LDA gives SiSSe (#14) (+2% strain along the [001] axis, no transverse cell relaxation) an electron effective mass of 0.61 m_e. SCAN+rVV10 predicts that B6As5Sb (#8) (biaxially strained by -2% in the (001) plane) has an electron effective mass of 0.29 m_e. r²SCAN+D3(BJ)-ATM predicts that C6F4I2 (#14) has an electron effective mass of 0.78 m_e. LDA predicts that KAlSiO4 (I-4) has an electron effective mass of 0.50 m_e. AK13 gives ZnAc2O4 (I4/mmm) (-0.5% biaxial strain in the (001) plane) an electron effective mass of 0.61 m_e. PBEsol+D3(BJ) gives Ge2N2O (#44) an electron effective mass of 0.33 m_e. r²SCAN predicts that AlBiO3 (#12) (constrained to the ScBiO3 lattice) has an electron effective mass of 0.78 m_e. r²SCAN gives RbYBiH (R3m) (remark: doubtful) an electron effective mass of 1.56 m_e. PBEsol+D3 gives C20H12Cl2N4O4 (#9) (remark: doubtful) an electron effective mass of 6.05 m_e. HSEsol gives SrCuOF (#129) an electron effective mass of 0.49 m_e. r²SCAN predicts that Sr3Y2Cu2O5Se2 (#139) has an electron effective mass of 0.27 m_e. LDA predicts that C2H9N11O8 (#15) (2 GPa) has an electron effective mass of 4.95 m_e. r²SCAN predicts that ordered Mg0.4Hg0.6Te (#119) (biaxially strained by +0.8% in the (001) plane) has an electron effective mass of 0.07 m_e. r²SCAN gives K2Ge2H4ICl (#6) (remark: doubtful) an electron effective mass of 0.41 m_e. r²SCAN+D3(BJ) predicts that C6H7NSe3 (P21/m) has an electron effective mass of 1.60 m_e. GGA-PBEsol predicts that Li2MgSnTe4 (#82) (remark: doubtful) has an electron effective mass of 0.57 m_e. GGA-PBEsol predicts that Al4B3P3As4 (#160) has an electron effective mass of 0.32 m_e. MGGAC predicts that alpha-quartz GeO2 (#152) has an electron effective mass of 0.42 m_e. HSE06 gives Pb2AlNbO6 (#225) (uniaxial strain ε = +2.4% along [110]) (remark: doubtful) an electron effective mass of 0.30 m_e. r²SCAN predicts that CdMn2SSe2 (#44) (remark: not the ground state) has an electron effective mass of 0.11 m_e. HSE06 predicts that CsKTeSe (#156) has an electron effective mass of 0.36 m_e. rev-vdW-DF2 gives Nb2O5 (P-1) (at 4 GPa) an electron effective mass of 0.96 m_e. When Nb2O5 (phase not stated) at ambient pressure is measured, the electron mass is 3 m_e (density-of-states). GGA-PBEsol gives Sc3SbIn2F14 (#44) (15 GPa) an electron effective mass of 2.69 m_e. HSE06 gives CaB2GeO6 (#148) an electron effective mass of 1.22 m_e.